First-principles data

Q: What does DFT-r2SCAN give for monoclinic NaAlGe$_3$O$_8$ (space group Cm)?
A: The energy of formation is -2.1 eV per atom.

Q: What does DFT-r2SCAN give for orthorhombic NdNi2Sb2 (space group Pnma, no. 62)?
A: The energy of formation is -0.7 eV per atom.

Q: What does r2SCAN+rVV10 give for rhombohedral BiScGeTe$_4$ (space group R3m)?
A: The energy of formation is -0.6 eV per atom.

Task: estimate the DFT-r2SCAN result for tetragonal ZrGa$_2$Ge (space group I4/mmm).
Answer: energy of formation -0.4 eV per atom

Task: estimate the DFT-r2SCAN result for orthorhombic KCu$_2$NbS$_4$ (space group Ama2).
Answer: energy of formation -1.0 eV per atom

Task: estimate the r2SCAN+D4 result for monoclinic GaAlS$_3$ (space group C2/m).
Answer: energy of formation -1.0 eV per atom

Task: estimate the DFT-r2SCAN result for tetragonal CaYPd$_6$ (space group P4/mmm).
Answer: energy of formation -0.7 eV per atom

Task: estimate the DFT-r2SCAN result for Mg5Cu3Sb5 (space group Imm2).
Answer: energy of formation -0.3 eV per atom

Q: What does r2SCAN+rVV10 give for orthorhombic LiSr$_2$Cu$_3$Se$_4$ (space group Pmn2$_1$)?
A: The energy of formation is -1.2 eV per atom.

Task: estimate the DFT-r2SCAN result for orthorhombic KMoO$_2$(PO$_4$) (space group Fddd).
Answer: energy of formation -2.3 eV per atom

Task: estimate the r2SCAN+rVV10 result for trigonal LiAlPH (space group P3m1).
Answer: energy of formation -0.5 eV per atom

Q: What does r2SCAN+rVV10 give for monoclinic Ce$_2$H(NH$_2$)N$_2$ (space group Pm)?
A: The energy of formation is -1.0 eV per atom.

Task: estimate the DFT-r2SCAN result for orthorhombic magnesium metasilicate (MgSiO$_3$) (space group C222$_1$).
Answer: energy of formation -3.0 eV per atom
When MgSiO3 (α1) is measured, the formation enthalpy is -1548.9 kJ/mol (298 K).

Q: What does r2SCAN+rVV10 give for cubic Ba$_2$Ru (space group Fm$\bar{3}$m) (no spin)?
A: The energy of formation is 0.4 eV per atom.

Q: What does optB86b-vdW give for rhombohedral zirconium monochloride (ZrCl) (space group R$\bar{3}$m)?
A: The energy of formation is -1.5 eV per atom.
When ZrCl (R-3m) is measured, the formation enthalpy is -63 kcal/mol, or -1.37 eV/atom (single crystal, 298.15 K).

Task: estimate the DFT-r2SCAN result for trigonal Pb$_2$CdF$_6$ (space group P$\bar{3}$m1).
Answer: energy of formation -2.5 eV per atom

Q: What does DFT-r2SCAN give for rhombohedral Pb$_9$Te$_{10}$ (space group R$\bar{3}$m)?
A: The energy of formation is -0.4 eV per atom.

Q: What does DFT-r2SCAN give for monoclinic K$_3$W$_2$Co$_4$As$_6$ (space group C2/m)?
A: The energy of formation is -0.3 eV per atom.

Task: estimate the DFT-r2SCAN result for MoCoP (space group Pnma).
Answer: energy of formation -0.6 eV per atom

Task: estimate the DFT-r2SCAN result for K2CdGeO4 (space group I-4).
Answer: energy of formation -1.8 eV per atom

Task: estimate the DFT-r2SCAN result for RhPdCuSn (space group I-4m2).
Answer: energy of formation -0.4 eV per atom

Q: What does DFT-r2SCAN give for tetragonal BaPbP (space group P4/nmm)?
A: The energy of formation is -0.8 eV per atom.

Task: estimate the r2SCAN+rVV10 result for monoclinic YBiSnTe$_4$ (space group P2$_1$/m).
Answer: energy of formation -0.7 eV per atom

Q: What does r2SCAN+rVV10 give for hexagonal ZrBeSi (space group P6$_3$/mmc)?
A: The energy of formation is -0.8 eV per atom.

Q: What does DFT-PBEsol give for trigonal Sm2CuAuPb2 (space group P3m1, no. 156)?
A: The energy of formation is -0.6 eV per atom.

Q: What does r2SCAN+rVV10 give for rhombohedral bismuth oxyiodide (BiOI) (space group R$\bar{3}$m) (no spin)?
A: The energy of formation is -1.0 eV per atom.

Q: What does r2SCAN+rVV10 give for rhombohedral sodium hexachloroplumbate (Na$_2$PbCl$_6$) (space group R$\bar{3}$)?
A: The energy of formation is -1.5 eV per atom.

Q: What does r2SCAN+rVV10 give for rhombohedral PbTi$_2$SnO$_6$ (space group R$\bar{3}$)?
A: The energy of formation is -2.6 eV per atom.

Task: estimate the r2SCAN+rVV10 result for trigonal KSn$_2$H (space group P3m1).
Answer: energy of formation -0.2 eV per atom

Q: What does DFT-r2SCAN give for CuSbF6 (space group R-3)?
A: The energy of formation is -2.2 eV per atom.

Task: estimate the DFT-r2SCAN result for monoclinic LiCuO$_2$ (space group C2/m).
Answer: energy of formation -1.3 eV per atom

Task: estimate the DFT-r2SCAN result for monoclinic Li$_3$AlSe$_3$ (space group Pm).
Answer: energy of formation -1.3 eV per atom